DFT results

compound  symmetry  system  functional  remark  result
Ba₃Y₄O₉  No. 148  -  r2SCAN+rVV10  -  crystallographic density Dx 5.60 g/cm³; energy relative to competing phases 25 meV/atom; E_coh 6.63 eV/atom
Ba2Sc2O5  Ima2  -  hybrid DFT (HSE06)  -  calculated smallest direct band-gap energy Eg,dir 4.21 eV
Mo₂Ni₃Si(101̄1)  No. 194  -  DFT (r2SCAN)  -  specific surface energy 2.92 J/m²
La₂MgCo₂(001)  No. 127  -  DFT (r2SCAN)  -  specific surface energy 0.90 J/m²
PbAl₂Ge₂O₈  No. 147  -  r2SCAN+rVV10  -  calculated electronic band gap 4.24 eV
In₇CrAs₈S₃₂  No. 5  -  r2SCAN+rVV10  -  modulus of elasticity in shear 11 GPa; tensile modulus 29 GPa
Ba4BiS2  Cmcm  -  r2SCAN+rVV10  the magnetic order is undecided  net spin moment 0.14 μB/atom
Mg2HfIn3  Cmmm  -  r2SCAN+rVV10  -  modulus of elasticity in shear 44 GPa; tensile modulus 109 GPa
BiPtS  P213  neutral S vacancy  DFT (r2SCAN)  -  change in net magnetic moment per vacancy 0.00 μ_B
V₂SiO₇  No. 205  -  DFT (r2SCAN)  -  average volume per atom 13.5 Å^3/atom
SbAsSe₃  No. 14  -  DFT (r2SCAN)  -  bulk elastic modulus 14 GPa
wurtz-stannite Li₂CdGeS₄(120)  -  -  DFT (r2SCAN)  -  specific surface energy 0.33 J/m²
Ag₁₆MgBe₇Ge₈S₃₂  No. 82  -  r2SCANh  -  crystallographic density Dx 4.43 g/cm³; energy relative to competing phases 4 meV/atom
Zr₂TcIn  No. 225  -  r2SCAN+rVV10  -  modulus of elasticity in shear 40 GPa; tensile modulus 111 GPa
MgBeS₂  No. 122  face: (1 1 0), atoms: as cut  a search for surface states (r2SCAN)  -  calculated energy range of the band gap covered by surface states 0.24 eV; calculated band gap narrowing due to occupied surface states 0.08 eV; calculated extent of unoccupied surface states into the band gap 0.16 eV
FeGa₂Al₆  No. 189  -  r2SCAN, harmonic  -  minimum optical phonon frequency at q = 0 (r2SCAN, imaginary given as negative) 92 cm^-1; r2SCAN maximum zone-center phonon frequency without the nonanalytic correction 332 cm^-1; r2SCAN frequency of the softest cell-doubling mode (imaginary shown as negative) 56 cm^-1; r2SCAN imaginary soft-mode frequency (most negative value, 0 if none) 0 cm^-1; r²SCAN maximum phonon frequency ω_max 346 cm^-1; avg. phonon freq. (DFT, r2SCAN) 213 cm^-1